When a surface Ru atom (bonded to 9 Ru, and to Cl of the adsorbate; level with the adsorbate-free surface's top heavy atom; one of 5 alike) beside reacted WOCl4 (split into Cl3OW (on Ru) and Cl (on Ru)) on bare Ru(0001) surface (coverage 0.99 × 10¹⁴ cm⁻²) is calculated with r²SCAN on r²SCAN+rVV10 geometries (remark: other products may be lower), the Bader charge of Ru (ground state) is 0.09 e, the Bader charge of Ru (with the core hole, counting its charge) is -0.20 e and the range of the initial-state Ru 3d5/2 shifts over the like atoms (highest less lowest) is 0.08 eV.